Computed values

We ran rev-vdW-DF2 on SiI2N(C(CH3)(NCH(CH3)2))(CH(CH3)2)* on Co/Si-terminated CoSi(100) (remark: some starts fell apart, so it may be short-lived) and found that its longest C-N bond length within the adsorbate is 1.55 Å, its N-Si bond length within the adsorbate is 1.95 Å and its longest Si-I bond length within the adsorbate is 2.79 Å.

We ran rev-vdW-DF2 on Ni(dmap)2 adsorbed on Ni(111) (dmap: 1-dimethylamino-2-propoxide) and found that its longest C-N bond length within the adsorbate is 1.48 Å.